Calculated properties

[DFT (PBEsol)] BaAl4 (I4/mmm), zinc incorporated on the aluminum sublattice (Zn(Al)) (5-fold site), site fraction 1/20: ΔE_sub = -0.2 eV